Calculated properties

r2SCAN+rVV10 with HSE06 band edges gives Ga2Se3(010) [Cc] grown on SiC(110) [F-43m] a valence band offset ΔE_v (positive if lower in SiC) of 0.112 eV and a conduction band offset ΔE_c (positive if lower in SiC) of -0.0561 eV. r2SCAN+rVV10 with HSE06 band edges gives F-43m ScPtSb(110) on Fd-3m Si(100), fit 3 a valence band offset ΔE_v (positive if lower in Si) of 0.669 eV and a conduction band offset ΔE_c (positive if lower in Si) of 0.331 eV. r2SCAN+rVV10 with HSE06 band edges gives HgCdO2(100) [C2/m] grown on AlN(10-10) [P63mc] a valence band offset ΔE_v (positive if lower in AlN) of 0.0857 eV and a conduction band offset ΔE_c (positive if lower in AlN) of -3.71 eV. r2SCAN+rVV10 with HSE06 band edges gives GaP(110) [F-43m] grown on Cu2O(110) [Pn-3m] a valence band offset ΔE_v (positive if lower in Cu2O) of -0.0461 eV and a conduction band offset ΔE_c (positive if lower in Cu2O) of 0.214 eV. r2SCAN+rVV10 with HSE06 band edges predicts that MnTiO3(10-14) [R-3] grown on ZrS3(001) [P21/m] has a valence band offset ΔE_v (positive if lower in ZrS3) of 0.388 eV and a conduction band offset ΔE_c (positive if lower in ZrS3) of 1.78 eV. r2SCAN+rVV10 with HSE06 band edges predicts that I41/amd Mg2NF(001) on P4/nmm LaOF(001) has a valence band offset ΔE_v (positive if lower in LaOF) of 2.13 eV and a conduction band offset ΔE_c (positive if lower in LaOF) of -0.588 eV. r2SCAN+rVV10 with HSE06 band edges gives F-43m HoAuSn(110) on P3221 SiO2(01-11) (remark: 4f levels left out) a valence band offset ΔE_v (positive if lower in SiO2) of 5.14 eV and a conduction band offset ΔE_c (positive if lower in SiO2) of -2.69 eV. r2SCAN+rVV10 with HSE06 band edges gives GaP(110) [F-43m] grown on SnO2(110) [P42/mnm] a valence band offset ΔE_v (positive if lower in SnO2) of 2.48 eV and a conduction band offset ΔE_c (positive if lower in SnO2) of 1.84 eV. r2SCAN+rVV10 with HSE06 band edges predicts that RbHoS2(0001) [R-3m] grown on Ge(100) [Fd-3m], coincidence cell 2 (remark: 4f levels left out) has a valence band offset ΔE_v (positive if lower in Ge) of -0.502 eV and a conduction band offset ΔE_c (positive if lower in Ge) of 1.98 eV. r2SCAN+rVV10 with HSE06 band edges predicts that KErTe2(0001) [R-3m] grown on TiO2(100) [P42/mnm], coincidence cell 2 (remark: 4f levels left out) has a valence band offset ΔE_v (positive if lower in TiO2) of 3.18 eV and a conduction band offset ΔE_c (positive if lower in TiO2) of 1.46 eV. r2SCAN+rVV10 with HSE06 band edges predicts that MgF2(101) [P42/mnm] grown on FeF2(101) [P42/mnm] has a valence band offset ΔE_v (positive if lower in FeF2) of -4.62 eV and a conduction band offset ΔE_c (positive if lower in FeF2) of 1.30 eV. r2SCAN+rVV10 with HSE06 band edges gives MgBe2N2(10-11) [P-3m1] grown on Ge(100) [Fd-3m], coincidence cell 3 a valence band offset ΔE_v (positive if lower in Ge) of -1.05 eV and a conduction band offset ΔE_c (positive if lower in Ge) of 3.71 eV. r2SCAN+rVV10 with HSE06 band edges gives Cs2HgO2(001) [I4/mmm] grown on Mg2Ge(110) [Fm-3m] a valence band offset ΔE_v (positive if lower in Mg2Ge) of -0.277 eV and a conduction band offset ΔE_c (positive if lower in Mg2Ge) of 2.71 eV. r2SCAN+rVV10 with HSE06 band edges predicts that SmSI(0001) [R-3m] grown on CuGaSe2(110) [I-42d] (remark: 4f levels left out) has a valence band offset ΔE_v (positive if lower in CuGaSe2) of -1.18 eV and a conduction band offset ΔE_c (positive if lower in CuGaSe2) of 0.630 eV. r2SCAN+rVV10 with HSE06 band edges gives YPO4(100) [I41/amd] grown on BeS(111)B [F-43m] a valence band offset ΔE_v (positive if lower in BeS) of -3.28 eV and a conduction band offset ΔE_c (positive if lower in BeS) of 0.512 eV. r2SCAN+rVV10 with HSE06 band edges gives Pnma Ca3SiO(110) on P42/mnm TiO2(110) a valence band offset ΔE_v (positive if lower in TiO2) of 3.33 eV and a conduction band offset ΔE_c (positive if lower in TiO2) of 0.510 eV. r2SCAN+rVV10 with HSE06 band edges gives SiO2(101) [P41212] grown on SnO2(101) [P42/mnm], coincidence cell 3 a valence band offset ΔE_v (positive if lower in SnO2) of -0.234 eV and a conduction band offset ΔE_c (positive if lower in SnO2) of 4.47 eV. r2SCAN+rVV10 with HSE06 band edges gives In2S3(001) [I41/amd] grown on BaCO3(101) [Pnma] a valence band offset ΔE_v (positive if lower in BaCO3) of 0.880 eV and a conduction band offset ΔE_c (positive if lower in BaCO3) of -3.45 eV. r2SCAN+rVV10 with HSE06 band edges predicts that Si3Ge(210) [P-4m2] [diamond structure (310)] grown on CdGeAs2(110) [I-42d] has a valence band offset ΔE_v (positive if lower in CdGeAs2) of 0.260 eV and a conduction band offset ΔE_c (positive if lower in CdGeAs2) of 0.631 eV. r2SCAN+rVV10 with HSE06 band edges predicts that MgCl2(0001) [P-3m1] grown on InGaSb2(112) [P-4m2] [zincblende (110)] has a valence band offset ΔE_v (positive if lower in InGaSb2) of -4.53 eV and a conduction band offset ΔE_c (positive if lower in InGaSb2) of 2.36 eV. r2SCAN+rVV10 with HSE06 band edges predicts that P-3m1 SnSe2(0001) on R-3m Ba3V2O8(0001) has a valence band offset ΔE_v (positive if lower in Ba3V2O8) of -0.181 eV and a conduction band offset ΔE_c (positive if lower in Ba3V2O8) of -4.25 eV. r2SCAN+rVV10 with HSE06 band edges predicts that Al2O3(100) [C2/m] grown on Bi2TeO6(110) [Cmce] has a valence band offset ΔE_v (positive if lower in Bi2TeO6) of -0.00517 eV and a conduction band offset ΔE_c (positive if lower in Bi2TeO6) of 3.67 eV. r2SCAN+rVV10 with HSE06 band edges gives Cu2CdSnTe4(101) [I-42m] grown on MoTe2(0001) [P63/mmc] a valence band offset ΔE_v (positive if lower in MoTe2) of 0.392 eV and a conduction band offset ΔE_c (positive if lower in MoTe2) of -0.304 eV. r2SCAN+rVV10 with HSE06 band edges predicts that AlF3(0001) [R-3c] grown on CdAs2(100) [I4122] has a valence band offset ΔE_v (positive if lower in CdAs2) of -7.05 eV and a conduction band offset ΔE_c (positive if lower in CdAs2) of 2.79 eV. r2SCAN+rVV10 with HSE06 band edges predicts that InGaN2(100) [Pmc21] [wurtzite (11-20)] grown on LaSF(101) [P4/nmm], coincidence cell 2 has a valence band offset ΔE_v (positive if lower in LaSF) of 0.319 eV and a conduction band offset ΔE_c (positive if lower in LaSF) of -0.440 eV. r2SCAN+rVV10 with HSE06 band edges gives P63mc CdBr2(0001) on P42/ncm AuBr(001) a valence band offset ΔE_v (positive if lower in AuBr) of -2.13 eV and a conduction band offset ΔE_c (positive if lower in AuBr) of -0.750 eV. r2SCAN+rVV10 with HSE06 band edges gives AlTaO4(010) [Pbcn] grown on GaSb(110) [F-43m] a valence band offset ΔE_v (positive if lower in GaSb) of -3.12 eV and a conduction band offset ΔE_c (positive if lower in GaSb) of 1.25 eV. r2SCAN+rVV10 with HSE06 band edges predicts that ThSe2(100) [Pnma] grown on InSb(110) [F-43m] has a valence band offset ΔE_v (positive if lower in InSb) of -0.387 eV and a conduction band offset ΔE_c (positive if lower in InSb) of 0.575 eV. r2SCAN+rVV10 with HSE06 band edges predicts that Ca2Sn(101) [Pnma] grown on ZnSiN2(100) [Pna21] has a valence band offset ΔE_v (positive if lower in ZnSiN2) of 2.44 eV and a conduction band offset ΔE_c (positive if lower in ZnSiN2) of -2.06 eV. r2SCAN+rVV10 with HSE06 band edges gives KBr(100) [Fm-3m] grown on NdN(100) [Fm-3m] (remark: 4f levels left out) a valence band offset ΔE_v (positive if lower in NdN) of -3.32 eV and a conduction band offset ΔE_c (positive if lower in NdN) of 1.70 eV. r2SCAN+rVV10 with HSE06 band edges gives PbTe(110) [Fm-3m] grown on CdTe(110) [F-43m], coincidence cell 2 a valence band offset ΔE_v (positive if lower in CdTe) of 0.296 eV and a conduction band offset ΔE_c (positive if lower in CdTe) of -0.610 eV. Measurements on the interface of PbTe with CdTe find a valence band offset of 0.135 eV (in size, (111) face, PbTe on CdTe(111)B, photoemission) and a conduction band offset of 1.145 eV (in size, (111) face, PbTe on CdTe(111)B, photoemission). r2SCAN+rVV10 with HSE06 band edges gives CaTe(100) [Fm-3m] grown on HfO2(001) [P42/nmc] a valence band offset ΔE_v (positive if lower in HfO2) of 3.97 eV and a conduction band offset ΔE_c (positive if lower in HfO2) of -0.311 eV.